hexagonal La2O3, Si_La-F_O pair, charge +1, spin 1/2, on the O site with 6 La at a mean 2.73 Å, about C1 symmetry, nucleus: La with 7 O at 2.33 to 2.77 Å, 6.69 Å from the atom with the most spin; hybrid DFT (HSE06) (remark: hardly checked against measurements for such a metal; this charge is never the stable one; the cell is far too small for this state; the orbital term is left out, and may be large; the isotropic part lacks core polarization); principal ¹³⁹La hyperfine coupling of smallest magnitude 23.8 MHz; intermediate-magnitude principal value of the ¹³⁹La hyperfine tensor 24.8 MHz; eigenvalue of the ¹³⁹La hyperfine interaction tensor with the largest absolute value 25.1 MHz